{"compound": "InGa2Bi3", "space_group": "P2/m", "method": "HSE06", "remark": "doubtful: it includes the strain energy of another functional's geometry", "enthalpy of mixing ΔH_mix from the P4/mmm end members InBi and GaBi [meV atom⁻¹]": 11.28}
{"compound": "In₂GaBi₃", "space_group": "P2/m, No. 10", "method": "r2SCAN", "remark": "doubtful", "enthalpy of mixing ΔH_mix from the P4/mmm end members InBi and GaBi [meV atom⁻¹]": 6.896}